| crystal | case | method | remark | q_Bader(Xe) with the core hole (hole charge included) [e] | adsorbate Bader electron gain in the core-hole state (overstates charge transfer) |
|---|---|---|---|---|---|
| bare β-Si3N4(0001) | Xe atom (bonded to Si of the surface) of reacted XeF2 (split into Xe (on Si) and 2 × F (on Si)), coverage 0.67 per nm² | r²SCAN on r²SCAN+rVV10 geometries | the surface is metastable, as it has a lower form; other products may be lower; less sure, as electrons probably drifted into a level that the hole pulls down | 0.93 | 0.18 |